DFT results

HSE06@PBE run on InNbO4 (Cmmm), +1.2% biaxial strain in the (010) plane finished: calculated minimum vertical band gap = 3.978 eV
PET-OMat-S (machine-learned potential) run on Co3Sn2S2 (R-3m), -3% biaxial strain in the (11-20) plane, other dimensions held finished: E(ε) − E(0) = 24.22 meV atom⁻¹, mean biaxial stress (tension positive) = -8.965 GPa
PET-OMat-S (machine-learned potential) run on Ga₃NPAs (P3m1) finished: K_0 = 79 GPa
DFT-r2SCAN run on PbHgS₂ (I4/mcm) finished: average volume per atom = 23 Å3/atom
DFT-PBEsol run on eitelite Na₂MgC₂O₆, at 7.5 GPa finished: mean high-frequency relative permittivity = 2.587, directionally averaged long-wavelength refractive index = 1.608, n_e − n_o = -0.167; vs lab value: Na2MgC2O6 (eitelite, R-3) at ambient pressure: refractive index = 1.605 (at 589 nm, in the basal plane)
PBE0@PBE run on cubic Rb₂Se, (110) biaxial strain, ε_∥ = +2.4%, ε_⊥ = 0 finished: calculated minimum vertical band gap = 3.439 eV
rev-vdW-DF2 run on IrPtGe₂ (Pmn2₁), at 3 GPa finished: calculated band-gap energy = 0.0 eV
HSEsol run on Ge₃SeTe₂ (C2/m) finished: calculated band-gap energy = 0.5 eV